Computed values

wz-Al₀.₇₅Sc₀.₂₅N with a cation-site Y concentration of 16.7%, (0001) film at -1% biaxial strain, one quasi-random Al28Sc12Y8N48 cell, lowest unconstrained path found for polarization reversal in 48 formula units by DFT (LDA) (remark: not checked against measurements) -> switching barrier 57.2 meV per formula unit
wz-AlN with a cation-site La concentration of 8.33%, (0001) film at -3% biaxial strain, one quasi-random Al44La4N48 cell, uniform polarization reversal through the layered hexagonal structure by r2SCAN+rVV10 (remark: not checked against measurements) -> switching barrier 581.7 meV per formula unit, energy of the reversed state relative to the start, with the dopants left in place 0.3 meV per formula unit, spontaneous polarization (half the charge switched along c) 141.9 μC/cm²
polar o-HfO₂ with 6.25% of the cations replaced by Al and 1.56% of the O sites left vacant as compensation, (001) film at +1% biaxial strain, one quasi-random Hf30Al2O63 cell, uniform polarization reversal with oxygen crossing the cation planes, through Pbcm by HSE06 on r2SCAN+rVV10 geometries (remark: not checked against measurements) -> switching barrier 199.2 meV per formula unit
polar orthorhombic ZrO₂ (space group 29) with a cation-site Sn fraction of 12.5%, stress-free, one quasi-random Zr28Sn4O64 cell, lowest unconstrained path found for polarization reversal in 32 formula units by HSE06 on r2SCAN+rVV10 geometries (remark: not checked against measurements; the saddle is unconfirmed) -> switching barrier 22.7 meV per formula unit
polar orthorhombic (Pca21) Hf0.5Zr0.5O2 with Ti on 6.25% of the cation sites, (001) film at +1% biaxial strain, one quasi-random Hf15Zr15Ti2O64 cell, lowest unconstrained path found for polarization reversal in 32 formula units by r2SCAN+rVV10 (remark: not checked against measurements; the path passes a structure below both polar states) -> switching barrier 28.7 meV per formula unit
polar o-Hf₀.₅Zr₀.₅O₂ with 6.25% of the cations replaced by Al and 1.56% of the O sites left vacant as compensation, (111) film at +2% biaxial strain, one quasi-random Hf15Zr15Al2O63 cell, lowest unconstrained path found for polarization reversal in 32 formula units by r2SCAN+rVV10 (remark: not checked against measurements) -> switching barrier 27.0 meV per formula unit
wz-GaN with a cation-site B concentration of 25%, stress-free, one quasi-random Ga36B12N48 cell, lowest unconstrained path found for polarization reversal in 48 formula units by DFT-PBEsol (remark: not checked against measurements) -> switching barrier 94.0 meV per formula unit
polar orthorhombic (Pca21) HfO2 with Al on 6.25% of the cation sites, Y on 6.25% of the cation sites and compensating vacancies on 3.12% of the O sites, stress-free, one quasi-random Hf28Al2Y2O62 cell, uniform polarization reversal with the polar and spacer layers swapping roles by DFT-r2SCAN (remark: not checked against measurements; the polar phase is strongly distorted) -> switching barrier 34.0 meV per formula unit, energy of the reversed state relative to the start, with the dopants left in place 25.6 meV per formula unit, spontaneous polarization (half the charge switched along c) 32.6 μC/cm²
polar orthorhombic (Pca21) HfO2 with Ce on 6.25% of the cation sites, (111) film at +2% biaxial strain, one quasi-random Hf30Ce2O64 cell, uniform polarization reversal with the polar and spacer layers swapping roles by r2SCAN+rVV10 (remark: not checked against measurements; another path to the same state is lower) -> switching barrier 59.6 meV per formula unit
zirconium-doped wurtzite GaN (6.25% of the cation sites) with 2.08% compensating cation vacancies, stress-free, one quasi-random Ga44Zr3N48 cell, lowest unconstrained path found for polarization reversal in 48 formula units by HSE06 on r2SCAN+rVV10 geometries (remark: not checked against measurements) -> switching barrier 94.7 meV per formula unit
polar orthorhombic (Pca21) ZrO2 with Ce on 6.25% of the cation sites, stress-free, one quasi-random Zr30Ce2O64 cell, lowest unconstrained path found for polarization reversal in 32 formula units by DFT-r2SCAN (remark: not checked against measurements) -> switching barrier 30.8 meV per formula unit
polar o-ZrO₂ with 18.8% of the cations replaced by Sc and 4.69% of the O sites left vacant as compensation, stress-free, one quasi-random Zr26Sc6O61 cell, uniform polarization reversal with oxygen crossing the cation planes, through Pbcm by DFT-PBEsol (remark: not checked against measurements; a more distorted form of the stress-free polar phase is lower) -> switching barrier 134.6 meV per formula unit, energy of the reversed state relative to the start, with the dopants left in place 8.5 meV per formula unit, spontaneous polarization (half the charge switched along c) 68.0 μC/cm²